Computed values

compound	space group	case	functional	electron affinity [eV]
(11-1)-oriented W(PO4)F surface	C2/c	terminated by O over P, from the bulk band edges	r²SCAN+U	7.18
ilmenite-type CuVO3	R-3	(20-25) surface, ending in 2 O over Cu, from the bulk band edges	DFT-r2SCAN	5.01